Calculations on Al2In2P2AsSb [P1] with r²SCAN yield a harmonic average of the effective mass of holes over crystal directions of 0.200 m0, a highest zone-center phonon frequency of the computed cell of 422.0 1/cm and a mixing energy relative to In4P2AsSb and Al4P2AsSb in the I-4 structure of -0.166 meV atom⁻¹.
Calculations on tetragonal Pb5S2Se3 [I4/mmm, No. 139] with mBEEF yield a harmonic average of the effective mass of holes over crystal directions of 0.146 m0.
With WC, we obtain for orthorhombic Hf2N2Te [Immm, No. 71] a harmonic average of the effective mass of holes over crystal directions of 0.677 m0.
With r²SCAN+rVV10, we obtain for orthorhombic Ca4NAsTe [Cmcm, No. 63] a harmonic average of the effective mass of holes over crystal directions of 0.331 m0.
Calculations on rhombohedral HfSc2ZnO6 [R-3, No. 148] with TM yield a harmonic average of the effective mass of holes over crystal directions of 1.232 m0.
With GGA-PBEsol, we obtain for rhombohedral Al4InN5 [R-3m, No. 166] a harmonic average of the effective mass of holes over crystal directions of 0.644 m0, a VRH shear modulus G of 178.0 GPa, a Young's modulus (Voigt–Reuss–Hill average) of 428.9 GPa, a stiffness matrix element C11 of 515.7 GPa and a stiffness matrix element C12 of 128.8 GPa.
With N12, we obtain for CaZrSiGeO7 [P1] (remark: doubtful) a harmonic average of the effective mass of holes over crystal directions of 3.280 m0.
Calculations on tetragonal Cd4MgS3Te2 [I-4m2, No. 119] with r²SCAN (remark: doubtful) yield a harmonic average of the effective mass of holes over crystal directions of 0.393 m0.
With LAK, we obtain for Sn5GeSi4 [Imm2] a harmonic average of the effective mass of holes over crystal directions of 0.133 m0.
With DFT-LDA, we obtain for rhombohedral SnSrSe2 [R-3m, No. 166] a harmonic average of the effective mass of holes over crystal directions of 0.298 m0.
Calculations on tetragonal LiGaS2 (lithium gallium disulfide) [I-42d, No. 122] with EV93 yield a harmonic average of the effective mass of holes over crystal directions of 0.710 m0.
With DFT-LDA, we obtain for monoclinic ZnBeCd2S3Se [Pm, No. 6] a harmonic average of the effective mass of holes over crystal directions of 0.327 m0.
Calculations on monoclinic V2PdO6 [C2/m, No. 12] with r²SCAN (remark: doubtful) yield a harmonic average of the effective mass of holes over crystal directions of 1.796 m0.
Calculations on trigonal RhNaRb2I6 [P-3m1, No. 164] with optB88-vdW yield a harmonic average of the effective mass of holes over crystal directions of 0.997 m0.
With GGA-PBEsol, we obtain for orthorhombic ZrAl4SiO10 [Amm2, No. 38] a harmonic average of the effective mass of holes over crystal directions of 1.285 m0, a VRH shear modulus G of 90.81 GPa, a Young's modulus (Voigt–Reuss–Hill average) of 235.5 GPa, a highest zone-center phonon frequency of the computed cell of 908.4 1/cm, a mixing energy relative to Al2SiO5 and Al2ZrO5 in the Cmcm structure of 21.15 meV atom⁻¹ and a Poisson's ratio νH in the Hill approximation of 0.297.
Calculations on orthorhombic MoCd3N4 [Pmn21, No. 31] with DFT-LDA (remark: doubtful) yield a harmonic average of the effective mass of holes over crystal directions of 1.294 m0.
Calculations on tetragonal AuAsO4 [I-4, No. 82] with r²SCAN (remark: doubtful) yield a harmonic average of the effective mass of holes over crystal directions of 3.621 m0.
With r²SCAN, we obtain for monoclinic AuK5IBr3 [Cm, No. 8] a harmonic average of the effective mass of holes over crystal directions of 3.398 m0, a highest zone-center phonon frequency of the computed cell of 134.4 1/cm and a mixing energy relative to K5AuI4 and K5AuBr4 in the C2/m structure of 4.068 meV atom⁻¹.
Calculations on NaAgPtBr6 [P312] with GGA-PBEsol (remark: doubtful) yield a harmonic average of the effective mass of holes over crystal directions of 1.478 m0.
With r²SCAN, we obtain for hexagonal CoAuS2 [P63/mmc, No. 194] a harmonic average of the effective mass of holes over crystal directions of 0.869 m0.
With r²SCAN+rVV10, we obtain for monoclinic NbTaY2O8 [P2, No. 3] a harmonic average of the effective mass of holes over crystal directions of 1.819 m0.
Calculations on Mg2SeBr2 [P-3m1] with DFT-LDA yield a harmonic average of the effective mass of holes over crystal directions of 0.504 m0.
Calculations on rhombohedral ZnCaPH [R-3m, No. 166] with GGA-PBEsol yield a harmonic average of the effective mass of holes over crystal directions of 0.265 m0, a VRH shear modulus G of 50.66 GPa, a Young's modulus (Voigt–Reuss–Hill average) of 121.3 GPa, a stiffness matrix element C11 of 149.3 GPa and a stiffness matrix element C12 of 39.68 GPa.
Calculations on monoclinic Sr2Ba2AsSe2I [P2/m, No. 10] with r²SCAN yield a harmonic average of the effective mass of holes over crystal directions of 0.560 m0, a highest zone-center phonon frequency of the computed cell of 148.7 1/cm and a mixing energy relative to Ba4AsSe2I and Sr4AsSe2I in the P2/m structure of 22.33 meV atom⁻¹.